First-principles data

C$_{18}$H$_{26}$N$_4$O$_{12}$Zn [P-1, #2] was studied in r2SCAN+rVV10, where its DOS effective mass m$_d$* of the conduction band equals 11 m_e, its effective density of states for electrons at room temperature equals 8.7e+20 cm⁻³, its energy separation to the next conduction band equals 0.21 eV, its effective mass of holes equals 27 m_e, its DOS effective mass m*$_{DOS}$ (holes) equals 13 m_e and its effective DOS N$_v$ (T = 300 K) equals 1.1e+21 cm⁻³.
Mg2TiGeN4 [Pmn21] was studied in DFT-HSE06, where its computed direct band gap equals 4.24 eV and its computed band-gap energy (incl. SOC) equals 3.97 eV.
Within DFT-r2SCAN, ThKF$_5$ [C2/c, #15] is found to have an E_above_hull of 34 meV/atom, a cohesive energy per atom of 5.68 eV/atom, a D$_{calc}$ of 5.26 g/cm3 and a DFT+SOC formation energy of -4.081 eV/atom.
Within DFT-r2SCAN, Y3IrGa3Sn2 [P-62m] is found to have a density of states at the Fermi energy of 0.22 per eV per atom.
Within DFT-r2SCAN, DyBi2O4I [P4/mmm] (remark: 4f levels left out) is found to have an E_above_hull of 0.0 meV/atom, a D$_{calc}$ of 8.67 g/cm3 and a DFT+SOC formation energy of -2.013 eV/atom.
Within DFT-r2SCAN, Ir$_2$Ni$_5$Fe [Pbam, #55] is found to have a Fermi-level density of states g(E$_F$) in the presence of SOC of 0.94 per eV per atom and a spin-orbit-corrected cohesive energy E$_{coh}$ of 5.06 eV/atom.
Within DFT-HSE06, Li4CoAlO6 [C2] is found to have a magnitude of the largest Co magnetic moment within atomic spheres of 1.83 μ_B.
Within r2SCAN+U+rVV10, Re$_2$NiO$_8$ [C2/m, #12] is found to have an atomic volume of 14.2 A^3/atom.
Fe(NO$_3$)$_3$·5H$_2$O [P-1, #2] was studied in DFT-HSE06, where its computed band gap E$_g$ equals 3.38 eV.
Within r2SCAN+U+rVV10 shifted to the HSE06 gap, FeMnRb$_2$Br$_6$ [C2/m, #12] is found to have a static refractive index n(0) of 1.89, an electronic contribution to the dielectric constant of 3.56, a refractive index n (λ = 589 nm) of 1.94, a Δn (long-wavelength limit) of 0.021, a birefringence (λ = 589 nm) of 0.026 and an Abbe number of 23.
Within r2SCAN+U, NiAgCaF$_6$ [C2/c, #15] is found to have a computed band gap E$_g$ of 0.43 eV.
CuLa$_2$KS$_4$ [Cmcm, #63] was studied in r2SCAN+rVV10, where its formation enthalpy equals -1.95 eV/atom.